Computed values

Formula	Symmetry	System	Theory	Remark	Result
RuNiCu₃ intermetallic	I4mm	(110) biaxial strain, ε = -0.8%	r²SCAN	-	mean atomic volume 11.7 Å³ per atom
MgZn₅O₆ (magnesium zinc oxide)	Cm	-	rigid-ion Morse (force field)	-	mean atomic volume 11.7 Å³ per atom
ScAsSe₂Te	-	two-dimensional crystal, in the unit cell of ScSbSe₂Te	r2SCAN+D3(BJ)	doubtful	IP 5.11 eV
MgCo₃O₄ (magnesium cobalt oxide)	P2/m	uniaxial strain ∥ [010]: -3.6%, transverse dimensions constant	rigid-ion Morse (force field)	doubtful	E_strain 12.40 meV atom⁻¹; axial stress under uniaxial loading (tensile positive) -12.08 GPa